Computed values

amorphous InGaZnO4 of low density (5.24 g/cm³), 24 Zn atoms, defect-free, quenched sample 3 / r²SCAN with semicore states (remark: such values missed their lab check; a learned potential made the glass) / mean size of the quadrupole coupling C_Q of ⁶⁷Zn (over all) 30.5 MHz / mean size of the quadrupole coupling C_Q of ⁶⁷Zn (over the 21 bonded to 4 O) 28.7 MHz
gaseous Mo(NMe2)2⁻, quartet, anion of: bis(dimethylamido)molybdenum / r²SCAN-D4//ωB97X-D3(BJ) / electronic energy of the sextet relative to the quartet 0.16 eV
(2×2)-O_hcp/Ru(0001) at θ_O = 0.25, surface O atom (bonded to 2 Ru, and to Si of the adsorbate; 0.6 Å above the adsorbate-free surface's top heavy atom) beside reacted Si(nPr)Cl3 (split into C3H7ClSi (on O and Ru) and 2 × Cl (on Ru)), coverage = 0.99/nm2 / r²SCAN ΔSCF on r²SCAN+rVV10 geometries (remark: its lab check passed, but had no case like this; other products may be lower) / core-level O 1s binding energy (from the Fermi level, calibrated to one measured line) 529.94 eV
fluorinated ZnO(10-10) in the wurtzite structure, 11.9×10¹⁴ F/cm², ligand transfer F* + Hacac → acac* + HF, which hands acac to a top Zn atom (originally bonded to 4 F and 1 O), 1.34 nm^2 surface supercell / RPBE//r²SCAN+rVV10 (remark: not checked against measurements; the surface is metastable, as it has a lower form) / adsorption energy before reaction (negative if bound) 0.28 eV / reaction energy (from the separated reactants to the separated products) 0.75 eV / reaction energy (from the separated reactants to the adsorbed products, before desorption) 1.08 eV / desorption energy of the gaseous product -0.33 eV / reaction energy (from the separated reactants to the separated products, in the surface's lowest form found) 0.80 eV
B2CoMo2 (Immm) / TASK (remark: not checked against measurements) / Fermi surface area summed over both spins 29.0 Å⁻² / mean Fermi velocity 4.06 ×10⁵ m/s / density of states at the Fermi level 0.504 states/(eV atom)
the aqueous half-reaction [MoOCl(OH)3(H2O)]⁻ + H⁺ + e⁻ ⇌ [MoCl(OH)4(H2O)]⁻ / PBE0-D3(BJ)/SMD//B3LYP-D4 with no outer waters (remark: the same calculation in ωB97M-V/SMD missed its lab check; the method's mean absolute error on like measurements is 0.38 V) / standard reduction potential vs SHE -0.39 V
Σ93 (825)[11-2] symmetric tilt grain boundary in fcc Al / DFT (PBEsol) (remark: not checked against measurements) / work of separation 1.81 J/m²
alpha-quartz SiO2 (P3221), Nb on Si's site, charge -1, spin 1, about C2 symmetry, nucleus: Nb with 4 O at 1.97 to 2.02 Å, part of the defect and with the most spin / DD-PBE0 on HSE06 geometries (remark: not checked against measurements) / quadrupole coupling eQVzz/h of ⁹³Nb -92.6 MHz
CH2NH2 adsorbed on Si-terminated IrSi(011) (axes b < a < c) / r²SCAN+rVV10//rev-vdW-DF2 (remark: the same calculation in rev-vdW-DF2 missed its lab check) / formation energy (against CH4(g), NH3(g) and H2(g)) 0.11 eV
clean NiAl(110) surface, F atom (bonded to Al of the surface) of adsorbed atomic F, coverage = 1.08/nm2 / RPBE ΔSCF on r²SCAN+rVV10 geometries (remark: not checked against measurements) / core-level F 1s binding-energy shift (relative to F bonded to H in gaseous HF, after adding the adsorbate-free surface's work function) -6.44 eV
the gas-phase addition OsO4 + HCHO → OsO2(HCOO)(OH) / transition-state theory with Eckart tunneling on PW6B95-D3(BJ)//ωB97X-D3(BJ) (remark: not checked against measurements; may be far slower at low pressure) / log10 of the rate constant in cm³ molecule⁻¹ s⁻¹ (100 °C, high-pressure limit) -26.0 / log10 of the rate constant in cm³ molecule⁻¹ s⁻¹ (200 °C, high-pressure limit) -23.3 / log10 of the rate constant in cm³ molecule⁻¹ s⁻¹ (300 °C, high-pressure limit) -21.5 / log10 of the rate constant in cm³ molecule⁻¹ s⁻¹ (400 °C, high-pressure limit) -20.2
Al(CH3)3Cl + Rh(CO)2 → Al(CH3)2Cl + Rh(CH3)(CO)2 reaction with all species adsorbed on Al/Rh-terminated RhAl(110) / RPBE//rev-vdW-DF2 (remark: this method puts whole depositions too far uphill; a pose with a barely broken bond is lower) / reaction energy (each species adsorbed separately) -0.43 eV
a-In–Ga–Zn–O with cation ratio In:Ga:Zn = 5:1:3, O atom (bonded to 3 In and 1 Ga; to 2 In, 1 Ga and 1 Zn without the defect; 2.91 Å from the defect) at interstitial H (charge -1; as a hydroxyl; nearest metals Zn at 2.4 Å, In at 2.6 Å, Zn at 2.6 Å, In at 2.7 Å and Zn at 2.9 Å) / DFT (r2SCAN) (remark: not checked against measurements; a learned potential made the glass; it may ionize in a larger cell; metals trap two of the electrons, and in HSE06 such forms are almost never as stable as charge +1; includes a lasting rearrangement of the glass; without the cell's charged background, about 0.2 eV higher per unit of positive charge; with the core hole its sign may differ) / initial-state O 1s binding-energy shift (relative to its element's mean in the defect-free film) 0.10 eV / initial-state O 1s binding-energy shift (relative to the same atom without the defect) 0.01 eV
free pair of neutral beryllium and iridium atoms, energies in the center-of-mass system, collision at zero impact parameter, lowest state found / scalar-relativistic PBE0 (remark: not checked against measurements) / distance of closest approach (at 300 eV) 0.583 Å / distance of closest approach (at 1000 eV) 0.3912 Å / distance of closest approach (at 3000 eV) 0.2506 Å
electron-induced dipolar dissociation of gaseous HfCl2(NH2) into Cl⁻ and HfCl(NH2)⁺ / ωB97M-V//ωB97X-D3(BJ) (remark: not checked against measurements) / thermochemical threshold energy at 0 K 8.55 eV
AlRu (Pm-3m), molybdenum diffusing by the vacancy mechanism, on the Al sublattice, in a pair with one Al vacancy / DFT (r2SCAN) (remark: this method missed its lab check; the vacancy wasn't relaxed in its final electronic state) / activation energy of diffusion at a fixed vacancy concentration 4.22 eV